| Crystal | Symmetry | Functional | Remark | Energy of mixing from Pd4AuIn and Pd4AuAl in the C2/m structure [meV/atom] |
|---|---|---|---|---|
| Pd8Au2AlIn | P-1 | LAK | doubtful: it includes the strain energy of another functional's geometry | 5.459 |